DFT results

Formula & System & Method & Remark & Energy relative to the bulk rutile (P42/mnm) phase and free HF and H2O at 0 K [meV per cation] & Energy of the crystal that it was cut from relative to the bulk rutile (P42/mnm) phase [meV per cation] \\
\hline
6-cation-layer brookite TiO2(001) slab in vacuum & 1 O removed from each face of the 50 Å² slab cell with 2 F added for each one, indexed using cell edges of 9.2, 5.4 and 5.1 Å & LDA on r²SCAN+rVV10 geometries & not checked against measurements; these methods wrongly put other TiO2 phases below rutile & 132.8 & -31.7 \\